First-principles data

[ωB97X-D3(BJ)] gaseous NiF2, name: nickel difluoride: Ni(center)–F(ligand) distance = 1.713 Å, angle F-Ni-F = 180 deg
[ωB97X-D3(BJ)] gaseous NiF(dmap)⁺, doublet, cation of: (1-dimethylamino-2-propoxo)fluoronickel: internuclear separation R(Ni–F) = 1.708 Å, internuclear separation R(Ni–O) = 1.681 Å, internuclear separation R(Ni–N) = 1.865 Å, F–Ni–N valence angle = 98 deg, F–Ni–O valence angle = 171 deg, N–Ni–O valence angle = 90 deg